Calculated properties

Q: What does HSE06 at r2SCAN's lattice give for B on Si's site next to Sc on Si's site in 4H-SiC [P63mc] (4H polytype, charge 0, C1 symmetry)?
A: The average distance between the defect B atom and 2 neighboring C atoms is 1.648 Å.